Computed values

| crystal | symmetry | method | result |
|---|---|---|---|
| SrMn3Br8 | R-3m | r2SCAN+U+rVV10 | absolute value of the nuclear quadrupole coupling constant of manganese 11.2 MHz; highest-frequency Mn NQR line 3.04 MHz |
| tetragonal Ba₂LuUO₆ | I4/m | r2SCAN+U | absolute value of the nuclear quadrupole coupling constant of lutetium 12.7 MHz; highest-frequency Lu NQR line 2.71 MHz |